Relaxed structures from a DFT study of interstitial F at the C core of the 30° Shockley partial in SiC (F-43m)

They can include metastable forms and reference structures, such as a clean host or a free molecule. Learned potentials proposed many of the starting structures, and made any amorphous part.

The defect in the dipole's cell (C288FSi288, net moment 1 μB), relaxed in r2SCAN:
577
Lattice="16.4965 -15.1155 0.7512 15.6266 15.1155 -0.6638 0 0 12.3218" pbc="T T T"
C 9.609 7.232 -0.278
Si 20.342 5.346 -0.164
C 20.322 7.224 -0.165
Si 11.406 7.856 -0.192
Si 22.092 7.857 -0.219
C 11.424 9.749 -0.168
Si 18.619 2.831 -0.082
C 13.223 4.709 -0.149
C 18.574 4.714 -0.124
Si 15.005 5.337 -0.125
C 14.987 7.223 -0.132
Si 16.768 7.85 -0.125
C 16.77 9.736 -0.096
Si 13.219 10.372 -0.104
Si 18.546 10.362 -0.111
C 18.562 12.247 -0.051
C 13.265 12.262 -0.031
Si 15.063 12.899 -0.008
Si 9.967 -2.263 0.205
Si 20.634 -2.187 0.174
C 22.521 -5.333 0.313
C 24.321 -2.759 0.332
Si 8.254 -4.832 0.386
Si 24.315 -4.68 0.384
C 8.272 -3.019 0.41
C 6.461 -5.396 0.468
Si 4.696 -2.23 0.579
Si 26.149 -2.173 0.654
C 4.688 -0.329 0.726
Si 3.012 0.325 0.773
C 31.674 -0.321 0.856
Si 29.923 0.318 0.904
C 3.23 2.215 0.922
C 26.302 -0.285 0.958
Si 5.058 2.817 0.982
Si 26.524 2.894 1.141
C 5.1 4.71 1.057
C 26.546 4.765 1.174
Si 6.906 5.316 1.181
Si 8.709 7.873 1.236
C 8.768 2.133 1.304
C 24.752 2.349 1.259
C 10.521 4.696 1.319
Si 22.996 5.386 1.292
C 22.985 7.252 1.303
C 7.299 -0.55 1.41
Si 10.557 2.803 1.372
Si 21.273 2.845 1.401
C 15.903 4.708 1.423
C 21.237 4.728 1.368
Si 12.312 5.331 1.375
Si 17.678 5.338 1.416
C 12.303 7.223 1.362
C 17.657 7.221 1.411
Si 19.431 7.847 1.386
Si 14.092 7.85 1.405
C 14.104 9.74 1.435
C 19.426 9.726 1.411
C 23.088 -0.309 1.489
Si 8.955 0.256 1.535
Si 19.601 0.32 1.545
C 14.176 2.193 1.461
C 19.517 2.205 1.462
Si 15.95 2.823 1.466
Si 15.89 10.368 1.455
C 15.927 12.258 1.52
Si 17.71 12.895 1.515
C 12.484 -0.327 1.571
C 17.846 -0.318 1.573
Si 14.26 0.308 1.554
Si 24.727 0.53 1.593
C 14.399 -12.901 1.698
Si 16.182 -12.271 1.677
C 16.231 -10.38 1.733
Si 18.018 -9.754 1.744
C 14.449 -5.347 1.747
Si 16.222 -4.719 1.731
C 16.175 -2.834 1.677
Si 12.601 -2.212 1.686
Si 17.944 -2.203 1.675
Si 12.692 -9.737 1.782
C 12.693 -7.856 1.798
C 18.033 -7.863 1.763
Si 14.467 -7.231 1.764
Si 19.821 -7.239 1.797
C 19.813 -5.347 1.775
Si 10.886 -4.737 1.812
Si 21.599 -4.712 1.824
C 10.848 -2.85 1.762
C 21.558 -2.823 1.759
Si 23.334 -2.158 1.783
C 23.417 -7.887 1.913
Si 9.139 -7.256 1.906
C 9.129 -5.394 1.924
Si 7.356 -2.35 1.916
C 25.22 -5.33 1.961
Si 5.571 -4.772 2.025
Si 27.026 -4.726 2.112
C 5.578 -2.903 2.066
C 27.065 -2.833 2.19
Si 5.744 0.269 2.197
Si 28.882 -2.215 2.268
C 2.164 -0.325 2.305
Si 0.425 0.317 2.343
C 29.026 -0.321 2.423
Si 27.294 0.324 2.509
C 5.976 2.151 2.521
C 27.377 2.225 2.65
Si 25.663 5.383 2.738
Si 7.808 2.74 2.776
Si 23.891 2.948 2.828
C 7.811 4.66 2.758
C 23.878 4.799 2.82
Si 9.605 5.318 2.833
C 9.608 7.227 2.803
C 22.165 2.225 2.941
C 13.219 4.705 2.932
Si 20.344 5.348 2.916
C 14.987 7.222 2.948
C 20.324 7.228 2.914
Si 11.403 7.854 2.889
Si 22.095 7.863 2.861
C 11.42 9.75 2.913
Si 22.224 0.333 3.039
C 11.479 2.181 2.951
C 16.856 2.197 3.016
Si 13.263 2.818 2.98
Si 18.62 2.831 2.996
C 18.575 4.714 2.955
Si 15.002 5.335 2.956
Si 16.768 7.851 2.956
C 16.775 9.739 2.984
Si 13.215 10.371 2.978
Si 18.555 10.365 2.969
C 18.591 12.256 3.025
C 15.181 -0.321 3.102
C 20.488 -0.31 3.113
Si 11.573 0.298 3.103
Si 16.94 0.311 3.094
C 13.256 12.263 3.053
Si 15.053 12.898 3.076
C 17.054 -12.902 3.208
Si 18.851 -12.272 3.221
C 13.509 -2.84 3.226
C 18.856 -2.832 3.24
Si 15.27 -2.206 3.2
C 9.785 -0.351 3.17
Si 13.528 -12.265 3.257
C 13.568 -10.375 3.307
C 18.905 -10.381 3.286
Si 20.702 -9.764 3.338
Si 15.347 -9.749 3.283
C 15.356 -7.861 3.3
Si 17.137 -7.234 3.299
C 11.788 -5.358 3.337
C 17.123 -5.347 3.281
Si 13.554 -4.723 3.285
Si 18.903 -4.719 3.298
Si 9.944 -2.228 3.304
Si 20.63 -2.194 3.258
C 10.035 -7.87 3.418
C 20.722 -7.866 3.351
Si 11.804 -7.236 3.35
Si 22.517 -7.239 3.425
C 22.522 -5.33 3.393
C 24.33 -2.749 3.408
C 6.456 -5.38 3.548
Si 8.225 -4.756 3.473
Si 24.318 -4.677 3.463
C 8.192 -2.852 3.491
Si 4.754 -2.247 3.652
Si 26.178 -2.185 3.732
C 4.904 -0.352 3.766
Si 3.121 0.304 3.835
C 31.644 -0.322 3.946
Si 29.9 0.319 3.997
Si 24.773 0.528 3.959
C 3.252 2.2 3.998
C 26.417 -0.317 4.051
Si 5.066 2.812 4.059
C 5.102 4.71 4.133
Si 26.537 2.902 4.227
C 24.781 2.342 4.346
C 26.552 4.77 4.257
Si 6.905 5.318 4.26
Si 8.708 7.873 4.315
C 8.749 2.124 4.401
C 10.518 4.692 4.402
C 21.236 4.73 4.448
Si 22.994 5.391 4.379
C 12.303 7.222 4.442
C 22.985 7.256 4.384
C 14.185 2.195 4.537
C 19.514 2.206 4.542
Si 10.551 2.795 4.458
Si 15.956 2.826 4.544
Si 21.269 2.848 4.484
C 15.906 4.711 4.503
Si 12.311 5.329 4.456
Si 17.68 5.339 4.496
C 17.659 7.222 4.491
Si 19.433 7.849 4.467
Si 14.093 7.85 4.485
C 14.106 9.74 4.514
C 19.428 9.728 4.494
Si 15.892 10.369 4.534
C 12.536 -0.329 4.632
C 23.196 -0.272 4.595
Si 14.286 0.309 4.622
Si 19.59 0.321 4.632
C 15.932 12.259 4.595
Si 17.718 12.896 4.587
C 17.839 -0.318 4.652
C 14.391 -12.901 4.78
Si 16.177 -12.269 4.76
C 16.229 -10.379 4.815
Si 18.016 -9.75 4.826
C 18.033 -7.859 4.844
Si 14.468 -7.23 4.845
C 14.449 -5.346 4.828
Si 16.222 -4.719 4.812
C 10.862 -2.862 4.824
C 16.173 -2.834 4.756
C 21.574 -2.808 4.838
Si 12.613 -2.214 4.756
Si 17.941 -2.202 4.755
Si 8.922 0.255 4.783
Si 12.695 -9.734 4.864
C 12.694 -7.854 4.881
Si 19.822 -7.234 4.878
C 19.816 -5.341 4.856
Si 10.893 -4.742 4.881
Si 21.605 -4.704 4.904
Si 23.363 -2.139 4.87
C 23.416 -7.886 4.992
Si 9.14 -7.255 4.968
C 9.132 -5.392 4.971
C 25.218 -5.33 5.042
Si 5.573 -4.771 5.115
Si 7.337 -2.307 5.12
Si 27.023 -4.727 5.197
C 5.575 -2.904 5.171
C 27.059 -2.834 5.284
C 2.188 -0.323 5.348
Si 28.875 -2.209 5.357
Si 0.441 0.316 5.399
Si 5.711 0.287 5.393
C 29.001 -0.315 5.527
Si 27.247 0.337 5.609
C 5.955 2.176 5.61
C 7.34 -0.496 5.669
C 27.377 2.23 5.737
C 7.809 4.673 5.839
Si 25.658 5.388 5.819
Si 7.799 2.758 5.861
Si 23.897 2.908 5.897
C 23.882 4.78 5.896
Si 9.606 5.324 5.914
C 9.609 7.231 5.882
Si 22.095 7.863 5.942
C 11.507 2.188 6.027
C 22.161 2.227 6.017
C 13.228 4.713 6.012
C 18.576 4.716 6.036
Si 15.008 5.34 6.036
Si 20.344 5.349 5.997
C 14.99 7.226 6.029
C 20.325 7.228 5.995
Si 11.406 7.855 5.969
Si 16.77 7.853 6.036
C 11.424 9.749 5.992
Si 18.551 10.364 6.049
Si 22.258 0.345 6.102
C 16.86 2.2 6.097
Si 13.28 2.828 6.057
Si 18.622 2.833 6.077
C 16.774 9.738 6.065
Si 13.22 10.372 6.057
C 18.57 12.249 6.106
C 13.266 12.262 6.13
C 9.986 -0.365 6.218
C 15.19 -0.318 6.184
C 20.503 -0.303 6.176
Si 11.679 0.301 6.165
Si 16.945 0.313 6.176
Si 15.065 12.899 6.154
C 17.058 -12.903 6.283
Si 13.526 -12.265 6.342
Si 18.855 -12.274 6.297
C 13.509 -2.837 6.308
C 18.858 -2.829 6.319
Si 15.272 -2.203 6.282
Si 20.633 -2.186 6.334
C 13.568 -10.375 6.389
C 18.906 -10.382 6.361
Si 20.703 -9.765 6.416
Si 15.347 -9.748 6.365
C 15.357 -7.86 6.382
C 20.722 -7.866 6.431
Si 11.801 -7.232 6.432
Si 17.138 -7.233 6.38
C 11.783 -5.353 6.42
C 17.124 -5.345 6.362
Si 13.552 -4.721 6.366
Si 18.905 -4.717 6.378
Si 9.994 -2.253 6.375
C 10.027 -7.854 6.5
Si 22.516 -7.239 6.505
C 22.52 -5.331 6.473
Si 8.257 -4.814 6.541
Si 24.315 -4.679 6.545
C 8.279 -2.993 6.54
C 24.321 -2.759 6.492
C 6.466 -5.389 6.628
Si 4.708 -2.229 6.732
Si 26.148 -2.172 6.815
C 4.736 -0.335 6.851
Si 3.048 0.319 6.926
C 31.676 -0.321 7.018
C 26.301 -0.285 7.12
Si 29.924 0.319 7.066
C 3.235 2.212 7.083
Si 5.059 2.822 7.142
C 5.099 4.717 7.217
Si 26.524 2.895 7.302
C 26.547 4.766 7.336
Si 6.905 5.325 7.341
C 7.382 -0.491 7.38
C 24.752 2.349 7.421
Si 8.709 7.877 7.396
C 8.798 2.151 7.461
Si 10.579 2.816 7.53
C 10.532 4.708 7.479
C 21.239 4.732 7.529
Si 12.321 5.34 7.535
Si 22.997 5.392 7.453
C 12.308 7.23 7.522
C 22.987 7.26 7.465
Si 19.438 7.856 7.546
C 14.195 2.201 7.619
C 19.519 2.207 7.623
Si 15.962 2.831 7.625
Si 21.274 2.848 7.562
C 15.911 4.716 7.583
Si 17.684 5.344 7.577
C 17.663 7.228 7.571
Si 14.096 7.855 7.566
C 14.108 9.744 7.596
C 19.436 9.737 7.571
Si 15.894 10.372 7.615
C 12.57 -0.322 7.727
C 17.848 -0.315 7.734
C 23.087 -0.308 7.65
Si 9.031 0.271 7.671
Si 14.308 0.315 7.713
Si 19.603 0.322 7.706
C 15.933 12.261 7.68
Si 17.72 12.897 7.674
Si 16.183 -12.271 7.84
C 16.176 -2.832 7.837
Si 12.624 -2.208 7.846
Si 17.945 -2.201 7.836
Si 24.726 0.53 7.755
C 14.399 -12.901 7.859
C 16.231 -10.38 7.895
Si 18.018 -9.753 7.906
Si 12.692 -9.736 7.944
C 18.033 -7.862 7.924
Si 14.467 -7.23 7.925
C 14.45 -5.346 7.908
C 19.812 -5.345 7.937
Si 16.223 -4.717 7.892
C 10.87 -2.854 7.923
C 21.557 -2.821 7.92
Si 23.334 -2.157 7.943
C 12.694 -7.856 7.96
Si 19.821 -7.237 7.958
Si 10.895 -4.734 7.972
Si 21.599 -4.71 7.985
Si 7.369 -2.283 8.02
C 23.416 -7.881 8.072
Si 9.139 -7.242 8.067
C 9.13 -5.371 8.084
C 25.221 -5.327 8.121
Si 5.582 -4.753 8.185
C 5.598 -2.881 8.221
Si 27.026 -4.724 8.272
Si 5.819 0.274 8.302
C 27.065 -2.832 8.351
Si 28.882 -2.215 8.429
C 2.184 -0.324 8.456
Si 0.438 0.316 8.499
C 29.026 -0.321 8.583
Si 27.294 0.325 8.669
C 5.995 2.162 8.666
C 27.378 2.226 8.811
Si 7.826 2.765 8.919
C 7.818 4.677 8.913
Si 25.663 5.387 8.898
Si 23.891 2.95 8.989
C 23.879 4.802 8.981
Si 9.613 5.331 8.99
C 9.611 7.236 8.962
Si 11.407 7.86 9.049
Si 22.1 7.876 9.022
C 11.511 2.2 9.108
C 22.165 2.227 9.103
Si 13.285 2.833 9.137
C 13.231 4.718 9.092
C 18.579 4.719 9.117
Si 15.011 5.343 9.116
Si 20.347 5.354 9.077
C 14.993 7.229 9.109
C 20.329 7.236 9.075
Si 16.774 7.856 9.116
C 16.78 9.743 9.144
C 11.422 9.755 9.073
Si 13.218 10.374 9.138
Si 18.561 10.371 9.129
Si 11.668 0.314 9.23
Si 22.224 0.334 9.201
C 16.861 2.201 9.179
Si 18.624 2.835 9.158
C 13.259 12.265 9.213
C 18.601 12.261 9.185
Si 15.056 12.899 9.235
C 9.943 -0.33 9.254
C 15.197 -0.317 9.274
C 20.487 -0.308 9.275
Si 16.95 0.315 9.261
C 17.058 -12.903 9.369
Si 13.528 -12.264 9.418
Si 18.856 -12.274 9.381
C 18.906 -10.382 9.447
Si 15.347 -9.748 9.444
C 17.122 -5.345 9.443
Si 13.557 -4.722 9.448
C 13.517 -2.838 9.392
C 18.856 -2.831 9.403
Si 15.277 -2.203 9.365
Si 20.63 -2.193 9.42
C 13.568 -10.375 9.468
Si 20.703 -9.763 9.499
C 15.356 -7.859 9.462
C 20.723 -7.864 9.513
Si 11.806 -7.234 9.512
Si 17.137 -7.233 9.46
C 11.791 -5.356 9.499
Si 18.903 -4.718 9.459
Si 9.976 -2.206 9.455
C 10.035 -7.863 9.578
Si 22.518 -7.237 9.586
C 22.523 -5.328 9.554
Si 8.228 -4.716 9.632
Si 24.318 -4.675 9.624
C 8.198 -2.781 9.647
C 24.331 -2.748 9.569
C 6.465 -5.362 9.709
Si 4.768 -2.232 9.808
Si 26.178 -2.184 9.893
C 4.926 -0.343 9.916
F 7.553 0.001 9.943
Si 3.137 0.301 9.99
C 31.65 -0.321 10.101
Si 24.773 0.529 10.119
C 26.417 -0.317 10.211
Si 29.903 0.319 10.155
C 3.26 2.2 10.157
Si 5.077 2.807 10.208
C 5.108 4.707 10.291
Si 26.537 2.903 10.387
C 26.552 4.771 10.416
Si 6.909 5.32 10.418
C 24.781 2.343 10.506
Si 22.995 5.393 10.539
C 22.985 7.26 10.544
Si 8.71 7.876 10.476
C 8.8 2.186 10.551
Si 10.586 2.831 10.614
Si 21.27 2.849 10.646
C 10.533 4.715 10.559
C 21.236 4.731 10.609
Si 12.322 5.342 10.615
C 12.308 7.231 10.602
Si 14.096 7.855 10.646
Si 19.434 7.851 10.628
Si 9.019 0.338 10.698
C 14.188 2.198 10.701
C 19.514 2.207 10.704
Si 15.958 2.828 10.707
C 15.908 4.713 10.665
Si 17.681 5.341 10.657
C 17.66 7.224 10.652
C 14.108 9.744 10.675
C 19.429 9.73 10.656
Si 15.894 10.371 10.694
Si 17.719 12.898 10.746
C 12.539 -0.325 10.803
C 17.839 -0.316 10.821
C 23.196 -0.272 10.756
Si 14.291 0.312 10.794
Si 19.591 0.322 10.797
C 15.933 12.26 10.755
C 14.393 -12.901 10.94
Si 16.178 -12.269 10.919
C 16.174 -2.833 10.922
Si 12.617 -2.212 10.921
Si 17.942 -2.202 10.92
C 16.229 -10.379 10.975
Si 12.695 -9.733 11.025
Si 18.017 -9.75 10.985
C 12.695 -7.853 11.042
C 18.033 -7.859 11.004
Si 14.468 -7.23 11.007
Si 19.822 -7.235 11.039
C 14.449 -5.345 10.991
C 19.816 -5.341 11.017
Si 10.894 -4.738 11.042
Si 16.222 -4.718 10.975
C 10.865 -2.857 10.986
C 21.574 -2.808 11
Si 23.363 -2.139 11.031
Si 9.139 -7.248 11.126
C 9.13 -5.38 11.129
Si 21.605 -4.704 11.066
C 23.418 -7.885 11.152
C 25.219 -5.328 11.203
Si 5.574 -4.768 11.277
C 5.569 -2.9 11.335
Si 7.337 -2.303 11.336
Si 27.024 -4.725 11.358
C 27.06 -2.833 11.444
Si 28.876 -2.209 11.517
C 2.187 -0.322 11.504
Si 0.44 0.316 11.556
Si 5.675 0.301 11.59
C 29.002 -0.314 11.686
Si 27.248 0.337 11.769
C 5.967 2.176 11.768
C 27.377 2.23 11.897
Si 7.814 2.753 12.018
C 7.812 4.67 11.998
Si 25.658 5.387 11.977
Si 23.896 2.907 12.058
C 23.882 4.779 12.056
Si 9.608 5.326 12.073
C 7.118 -0.623 12.217
C 11.493 2.185 12.189
C 22.161 2.227 12.178
Si 13.273 2.822 12.22
C 9.851 -0.364 12.317
C 20.504 -0.303 12.339
Si 11.613 0.297 12.305
Si 16.937 0.312 12.344
Si 22.258 0.345 12.263
C 16.855 2.197 12.261
C 17.059 -12.903 12.443
Si 15.268 -2.205 12.447
C 15.175 -0.32 12.358
Si 13.527 -12.265 12.502
Si 18.858 -12.273 12.454
C 13.568 -10.376 12.549
C 18.907 -10.382 12.521
Si 15.348 -9.748 12.525
C 15.357 -7.86 12.542
Si 17.138 -7.234 12.541
C 17.124 -5.346 12.523
Si 13.55 -4.721 12.529
Si 18.905 -4.718 12.539
C 13.504 -2.836 12.475
C 18.859 -2.83 12.481
Si 20.706 -9.769 12.575
C 20.724 -7.869 12.592
Si 11.8 -7.232 12.593
C 11.78 -5.351 12.581
C 10.026 -7.855 12.657
Si 22.517 -7.241 12.666
